DFT-LDA run on CaZnO2 (P-4m2, no. 115) finished: volume = 12.2 Å³ per atom
rVV10 run on Pb2HgSnSe4 (P2/m, no. 10) finished: formation energy = -0.41 eV per atom
PET-OMAD-S (machine-learned potential) run on Sc2AlN3 (C2/m), on the lattice of Sc2GaN3 (remark: without LO-TO splitting) finished: highest zone-center phonon = 716 cm⁻¹
DFT-LDA run on ordered KNa0.5Li0.5Te (P-4m2, no. 115) finished: volume = 29.9 Å³ per atom
r2SCAN meta-GGA run on ZnCd4S2Se3 (Imm2) finished: computed smallest direct gap = 1.247 eV
PET-OMAD-S+D3(BJ) (machine-learned potential) run on ZrOHI (R-3m), at 2 GPa (remark: without LO-TO splitting) finished: highest zone-center phonon = 1314 cm⁻¹
GGA-PBEsol run on RhCu2Ga (P4/mmm) finished: density of states within about 0.2 eV of the Fermi level = 0.228 states/eV per atom, mean Fermi velocity = 6.644 10⁵ m/s, shear modulus (Hill average) = 78.65 GPa, Young's modulus (Hill average) = 207.1 GPa, elastic constant C11 = 257.9 GPa, elastic constant C12 = 180.4 GPa
MACE-MPA-0 (machine-learned potential) run on AgCdBi (C2/m, no. 12), same cell size and shape as AgZnBi finished: lowest optical phonon at the zone centre (negative if imaginary) = 39.54 cm⁻¹
PET-OMAD-S (machine-learned potential) run on ordered CdS0.2Se0.4Te0.4 (R3m, no. 160) finished: formation energy = -0.38 eV per atom
r2SCAN meta-GGA run on rh-indium(III) oxide, (11-20)-plane biaxial strain: +1.5% finished: strain normal to the (11-20) plane = -1.398 %
PET-OMAD-S (machine-learned potential) run on Ti5Te (Cmmm), at 16 GPa finished: volume = 15.1 Å³ per atom
GGA-PBEsol run on MgCd3S4 (R3m), -4.5% biaxial strain in the (10-10) plane finished: volume = 23.1 Å³ per atom
GGA-PBEsol run on ordered HfPtSTe2.5Se0.5 (Cm, no. 8) finished: lowest optical phonon at the zone centre (negative if imaginary) = 50.72 cm⁻¹
rVV10 run on In2Ga2STe3 (P3m1), +3% biaxial strain in the (0001) plane finished: lowest optical phonon at the zone centre (negative if imaginary) = 17.43 cm⁻¹
r2SCAN meta-GGA run on tetragonal silicon disulfide, [100] axis strained uniaxially by +0.5% finished: computed smallest direct gap = 3.723 eV
SG4 run on Cu3Zn2Al (Cmmm, no. 65) finished: volume = 12.5 Å³ per atom
vdW-DF-cx run on Ti4Cr4C3N (I4mm, no. 107) (remark: doubtful: it includes the strain energy of another functional's geometry) finished: formation energy = -0.87 eV per atom
HSE06+D3(BJ) run on Hf2Sn3S10 (P-3m1, no. 164) finished: lowest optical phonon at the zone centre (negative if imaginary) = 16.66 cm⁻¹
PET-OMat-S (machine-learned potential) run on MgBeZn2S4 (P3m1, no. 156) finished: volume = 19.5 Å³ per atom
HSE06 hybrid DFT run on NaLiCdO2 (C2/m, no. 12), +2.25% biaxial strain parallel to (001), zero out-of-plane strain finished: computed smallest direct gap = 2.376 eV, mean in-plane stress, positive in tension = 3.583 GPa
HSE06 hybrid DFT run on Ru2Al3 (I4/mmm, no. 139), +2% [100] uniaxial strain, lateral dimensions fixed finished: density of states within about 0.2 eV of the Fermi level = 0.185 states/eV per atom, energy relative to the unstrained cell = 5.960 meV/atom, uniaxial stress, positive in tension = 6.967 GPa
r2SCAN meta-GGA run on Rb2SeBr4 (I4/mmm, no. 139) finished: computed band gap = 2.08 eV
GGA-PBEsol run on CaIr2Al3 (P4/mmm) (remark: without LO-TO splitting) finished: highest zone-center phonon = 411 cm⁻¹
r2SCAN meta-GGA run on CaAu2AgZn2 (P-3m1, no. 164), (0001)-plane biaxial strain: -1% finished: volume = 19.0 Å³ per atom
r2SCAN meta-GGA run on CaPtN (P4/mmm, no. 123) finished: resistivity from phonons at 300 K (in the basal plane) = 43.22 μΩ cm, resistivity from phonons at 300 K (along c) = 1.597 μΩ cm, electrons' mean free path at 300 K = 28.32 nm
GW (G0W0@r2SCAN) run on gallium(III) oxide (Ga2O3) (Pbcn, no. 60), [001] axis strained uniaxially by +2% finished: computed band gap = 4.51 eV; vs experimental value: unstrained Ga2O3 (β, C2/m): band gap 4.85 eV
SevenNet-0+D3(BJ) (machine-learned potential) run on AsOBr (P4/nmm, no. 129) finished: formation energy = -0.83 eV per atom
r2SCAN meta-GGA run on Mg6SnS8 (Fm-3m, no. 225) finished: hole mass (harmonic mean over directions) = 0.799 m_e
HISS run on Sc2CuAgSe4 (Cm, no. 8), at 1.5 gigapascals finished: computed band gap = 2.15 eV
HISS run on Ti4AuGaC2 (P-6m2, no. 187) finished: volume = 13.4 Å³ per atom
r2SCAN+D4 run on Rb2AsCl5 (I4mm, no. 107) finished: volume = 30.6 Å³ per atom
GGA-PBEsol run on LaCu2HgSi (I4mm, no. 107), same cell size and shape as LaZn2HgSi finished: lowest optical phonon at the zone centre (negative if imaginary) = 46.97 cm⁻¹